r²SCAN run on (101) Al5 Pa1 Rh1 surface (#123) finished: work function = 3.48 eV
r²SCAN run on (221) L12 Ni3In surface finished: work function = 4.42 eV
r²SCAN run on Pb3Sn (P-4m2), (001) surface finished: work function = 3.97 eV
r²SCAN run on (110) Al7 Cr1 surface (#225) finished: work function = 4.06 eV
r²SCAN run on (010) Ni5 Os2 surface (#15), treated as non-magnetic finished: work function = 5.19 eV
r²SCAN run on (103) Li2 O7 Ta2 Y1 surface (#139) finished: work function = 2.67 eV
r²SCAN run on (201) C3 Ta2 V2 surface (#12) finished: work function = 3.77 eV
r²SCAN run on (20-1) C3 W2 Y2 surface (#12) finished: work function = 2.54 eV
r²SCAN run on (11-1) C2 Nb2 V1 surface (#15) finished: work function = 3.60 eV
r²SCAN+rVV10 run on NdSb2 (neodymium diantimonide) (#64), (112) slab finished: work function = 4.20 eV
r²SCAN run on (100) Al3 Co4 Ti1 surface (#139) finished: work function = 4.80 eV
r²SCAN run on β-Ta2H (C222), (001) surface finished: work function = 4.38 eV
r²SCAN run on (110) C1 Ru2 Si1 Y1 surface (#63) finished: work function = 3.22 eV
r²SCAN run on (310) Al1 La2 Pd2 surface (#71) finished: work function = 3.12 eV
r²SCAN+rVV10 run on (010) In6 Pd1 Sn2 surface (#38) finished: work function = 4.19 eV
r²SCAN run on (0001) hexagonal MnPtGa surface finished: work function = 3.76 eV